DFT results

At the ωB97M-V/SMD//B3LYP-D4 level, the second transition state in the aqueous cleavage of the Si-O bond of Si(OSiH3)2(CH3)-OSiH3 (a cluster model of a low-k organosilicate) by HF2⁻ (3 further explicit waters, etchant at 1 mol/L, associative path; at this point: Si-O breaks and H transfer) shows a Si–O(leaving group) Wiberg bond index of 0.27, a charge of the central Si in Knizia's intrinsic atomic orbital scheme of 1.82 e and an IAO-derived partial atomic charge on the O being displaced of -0.90 e.
According to ωB97M-V/SMD//B3LYP-D4, the first transition state in the aqueous cleavage of the Si-O bond of Si(OSiH3)2(CH3)-OSiH3 (a cluster model of a low-k organosilicate) by NH2O⁻ (3 further explicit waters, etchant at 1 mol/L, associative path; at this point: Si-O forms) has a Si–O(leaving group) Wiberg bond index of 0.71, a charge of the central Si in Knizia's intrinsic atomic orbital scheme of 1.79 e, an IAO-derived partial atomic charge on the O being displaced of -1.00 e and a Wiberg bond index of the forming Si–O bond of 0.12.
At the ωB97M-V/SMD//B3LYP-D4 level, the second transition state in the aqueous cleavage of the Si-O bond of SiF3-OSi(NH2)3 (a cluster model of silicon oxynitride) by HF with H3O⁺ (3 further explicit waters, etchant at 1 mol/L, its parts already together, associative path; at this point: Si-O forms) shows a Si–O(leaving group) Wiberg bond index of 0.61, a charge of the central Si in Knizia's intrinsic atomic orbital scheme of 2.05 e, an IAO-derived partial atomic charge on the O being displaced of -0.99 e and a Wiberg bond index of the forming Si–O bond of 0.05.
According to ωB97M-V/SMD//B3LYP-D4, the second intermediate in the aqueous cleavage of the Si-O bond of Si(OH)2-O in the ring Si(OH)2O(SiH2O)4 (a cluster model of SiO2) by acid hydrolysis with H3O⁺ (3 further explicit waters, etchant at 1 mol/L, associative path; at this point: adduct) has a Si–O(leaving group) Wiberg bond index of 0.38, a charge of the central Si in Knizia's intrinsic atomic orbital scheme of 1.89 e and an IAO-derived partial atomic charge on the O being displaced of -0.84 e.
According to ωB97M-V/SMD//B3LYP-D4, the second transition state in the aqueous cleavage of the Si-O bond of Si(OH)-O at a corner of the cube Si8O12, whose other corners bear H (a cluster model of SiO2) by HF (3 further explicit waters, etchant at 1 mol/L, associative path; at this point: Si-O breaks and H transfer) has a Si–O(leaving group) Wiberg bond index of 0.32, a charge of the central Si in Knizia's intrinsic atomic orbital scheme of 1.94 e and an IAO-derived partial atomic charge on the O being displaced of -0.92 e.
According to ωB97M-V/SMD//B3LYP-D4, the second transition state in the aqueous cleavage of the Si-O bond of Si(OH)3-OSiH3 (a cluster model of SiO2) by H2O2 (keeping its O-O bond) (3 further explicit waters, etchant at 1 mol/L, associative path; at this point: Si-O breaks and H transfer) has a Si–O(leaving group) Wiberg bond index of 0.15, a charge of the central Si in Knizia's intrinsic atomic orbital scheme of 1.93 e and an IAO-derived partial atomic charge on the O being displaced of -0.89 e.
According to ωB97M-V/SMD//B3LYP-D4, the third intermediate in the aqueous cleavage of the Si-O bond of Si(OH)F2-OSiH3 (a cluster model of SiO2) by water (3 further explicit waters, in pure water, associative path; at this point: adduct) has a Si–O(leaving group) Wiberg bond index of 0.40, a charge of the central Si in Knizia's intrinsic atomic orbital scheme of 1.98 e and an IAO-derived partial atomic charge on the O being displaced of -0.86 e.
At the ωB97M-V/SMD//B3LYP-D4 level, the 1st TS for Si-O cleavage with HF2⁻(aq) as the etching species and the Si(OSiH3)2(OCH3)-OSiH3 cluster standing in for SiO2 (3 further explicit waters, etchant at 1 mol/L, associative path; at this point: Si-F forms) shows a Si–O(leaving group) Wiberg bond index of 0.73, a charge of the central Si in Knizia's intrinsic atomic orbital scheme of 1.89 e, an IAO-derived partial atomic charge on the O being displaced of -1.00 e and a Wiberg bond index of the forming Si–F bond of 0.19.